Simulation summary

Calculations on Ge2BiSbSe5 [Cm, No. 8] with HSE (remark: doubtful: it includes the strain energy of another functional's geometry) yield a mixing enthalpy with respect to Cm Ge2Sb2Se5 and Cm Ge2Bi2Se5 of 3.099 meV per atom.